Mg2Pd3In3 [P6_3/mcm] | r2SCAN, from the optical spectrum | ω_p,intra: 4.69 eV